## amorphous InGaZnO4 with a surface OH density of 6.9 nm⁻², surface Zn atom (bonded to 5 O; 1.3 Å below the adsorbate-free surface's top heavy atom) beside the adsorbed product of the step O-H* + O-GaMe2* → (O)2GaMe* + CH4 (earlier: GaMe3 binds at O-H and loses Me as CH4), 0.86 nm⁻² coverage
r2SCAN ΔSCF on r2SCAN+rVV10 geometries results
remark: its lab check passed, but had no case like this; one small patch, and a learned potential made the glass; the surface is metastable, as it has a lower form; the product may have lower forms
zinc 2p3/2 core-electron binding energy shift (ΔCEBE) from the same level in the substrate: 0.21 eV
initial-state term of ΔEB(Zn 2p3/2) relative to the substrate line: -0.17 eV
Zn 2p3/2 final-state shift vs. the substrate line: 0.38 eV

## one scandium atom on a free-standing graphene sheet with a 21.8° tilt boundary of 5- and 7-membered carbon rings
HSE06+rVV10 on r2SCAN+rVV10 geometries results
remark: not checked against measurements
Eb for penetration through the sheet, from the landing site: 6.21 eV

## aqueous cleavage of the Si-O bond of SiH-O at a corner of the cage Si4O6, whose other corners bear H (a cluster model of hydrogen silsesquioxane) by HF2⁻, associative attack at 1 molar etchant, with 3 more water molecules included explicitly
ωB97M-V/SMD//B3LYP-D4 results
remark: this method missed its lab check
electronic energy of the pre-reaction complex with respect to the separated reactants: -27.6 kJ mol⁻¹
electronic energy ΔE of the addition intermediate referenced to the free reactants: -60.8 kJ mol⁻¹
electronic energy of TS2 (Si-O bond cleavage) relative to the separated reactants: -52.1 kJ mol⁻¹
electronic energy change from the isolated reactants to the product complex: -136.0 kJ mol⁻¹

## the gas-phase reaction ZnCl(OiPr) → ZnCl(OH) + propene
ωB97M(2)//PBE0-D3(BJ) results
remark: not checked against measurements
enthalpy of activation, ΔH‡, at T = 298 K for one step: 248.5 kJ mol⁻¹